Compound, Case, Functional, CN_eff(F), Average bond length lav of F [Å]
antipolar orthorhombic (Pbca) HfO2 with N on 1.56% of the anion sites and F on 1.56% of the anion sites, "Hf32O62NF periodic cell, no epitaxial constraint, relaxed lattice", r2SCAN+rVV10, 3.0, 2.243